Mg-for-Hf substitution in a monoclinic HfO₂(001) stack with Ti₃AlC(001) electrodes on both sides, interface 1, 2.9 Å from the electrode's outer plane, site bound to 6 O, 7.5×10¹³ /cm² / DFT (PBEsol) (remark: one site in one model) / number of Bader electrons that the electrode gains from the defect: -0.26 / Bader charge of the Mg atom: 1.74 e
hcp Ru(0001) / 7.2 N atoms per nm² / CsCl-type RuAl(110) junction, bottom → top, 15:8 surface cells, ε_max = 2%, close-packed rows ∥ / RPBE (remark: the same calculation in r2SCAN missed its lab check; an idealized interface; a lower structure may exist) / work of separation (at the weakest cut): 2.39 J/m²
amorphous HfF₄, reaction Hf* + 4 F* + Si(CH3)3(OCH3)(g) → Hf vacancy + HfF3(OCH3)(g) + SiF(CH3)3(g) at a top Hf atom (originally bonded to 6 F), lateral cell area of 1.39 nm² / HSE06-D3(BJ)//r2SCAN+rVV10 (remark: r2SCAN+rVV10 missed its lab check on which materials etch; one site of one small amorphous model) / overall reaction energy per atom removed: 2.53 eV
wurtzite GaN alloyed with Zn and Hf at 8.33% and 8.33% of the cation sites, respectively, (0001) film, 0% biaxial strain, one Ga₄₀Zn₄Hf₄N₄₈ SQS, single-domain / r2SCAN+rVV10 (remark: not checked against measurements) / piezoelectric constant e33: 1.19 C/m² / piezoelectric constant e31: -0.51 C/m² / piezoelectric constant e15: -0.29 C/m² / piezoelectric constant e31,f of a clamped film: -0.89 C/m²
gas-phase reaction [CdBr2]2 → 2 CdBr2 / ωB97M-V//PBE0-D3(BJ) (remark: not checked against measurements) / dissociation enthalpy at 298 K: 87.8 kJ/mol / Gibbs energy of reaction at 298 K and 1 bar: 49 kJ/mol / Gibbs energy of reaction at 500 K and 1 bar: 20 kJ/mol / Gibbs energy of reaction at 700 K and 1 bar: -9 kJ/mol
amorphous HfO₂ with 6.7 OH groups/nm², S atom (in ClOS; bonded to O and Cl, and to O of the surface; accepting an H bond from O) of reacted SOCl2 (split into ClO2S (with O from the slab, on Hf) and Cl (on Hf)), coverage = 0.84/nm2 / r2SCAN ΔSCF on r2SCAN+rVV10 geometries (remark: not checked against measurements; one small patch, and a learned potential made the glass; other products may be lower) / initial-state part of the S 2p3/2 shift (relative to S bonded to O and 2 Cl in gaseous SOCl2): -1.53 eV
clean (110) surface of tungsten, reaction [Cl]* + Hf(NMe2)4 → NMe2* + [Cl]Hf(NMe2)3 (Hf(NMe2)4 = tetrakis(dimethylamido)hafnium) at a full inhibitor layer of trichloro(propyl)silane (bound by Si(nPr)Cl3 → SiC3H7* + 3 Cl*; 1.3 per nm²), in-plane cell area 1.48 nm², pressure of the gas 10 Pa / transition-state theory on r2SCAN+rVV10 (remark: not checked against measurements; from a constrained structure, not a true saddle; with estimated vibrations) / log10 of the net rate per site in s⁻¹, ignoring competing reactions (150 °C): 4.0 / log10 of the net rate per site in s⁻¹, ignoring competing reactions (250 °C): 2.6 / log10 of the net rate per site in s⁻¹, ignoring competing reactions (350 °C): 1.1
elemental silicon, C–Ga complex (Cᵢ–Ga_Si), spin magnetic moments of 0 and 1 μB in charge states +1 and 0, respectively, metastable in charge state +1 / r2SCAN meta-GGA (remark: one charge would lose its carrier to a band; this method missed its lab check) / transition level above valence band (+1/0): -0.20 eV / transition level below conduction band (+1/0): 0.98 eV
moly disilicide in I4/mmm, No. 139, C11b crystal, pulled along [100], hydrostatic confining pressure held at 4 GPa, other stresses relaxed, stress and strain exclude the hydrostatic preload / r2SCAN meta-GGA / stiffness of the softest long-wavelength acoustic wave (at 10% tensile strain): 118.2 GPa / stiffness of the softest long-wavelength acoustic wave (at 12.5% tensile strain): 98.0 GPa
3C-SiC:Sb (F-43m, [Sb] = 1.8×10²¹ cm⁻³, 3.7% of C sites), neutral dopants arranged periodically, fixed undoped r2SCAN cell, without spin-orbit interaction / TASK on r2SCAN geometries (remark: not checked against measurements; the valence band edge is ill-defined) / shift on doping of the lowest level into which the valence band edge splits: -0.344 eV / spectral weight of the lowest level into which the valence band edge splits: 59 % / shift on doping of the second-lowest level into which the valence band edge splits: 0.784 eV / spectral weight of the second-lowest level into which the valence band edge splits: 36 %
gas-phase dissociation SnCl(NMe2) → SnCl + NMe2 / PBE0-D3(BJ)//ωB97X-D3(BJ) (remark: not checked against measurements) / bond dissociation energy at 0 K: 2.67 eV
an isolated pair of neutral Ti and Ag atoms, lowest electronic state found, relative to the separate atoms / scalar-relativistic CCSD(T) (remark: not checked against measurements) / interaction energy (0.7 Å apart): 559.3 eV / interaction energy (0.8 Å apart): 326.5 eV / interaction energy (0.9 Å apart): 199.4 eV / interaction energy (1 Å apart): 125.8 eV / interaction energy (1.1 Å apart): 80.94 eV / interaction energy (1.2 Å apart): 52.54 eV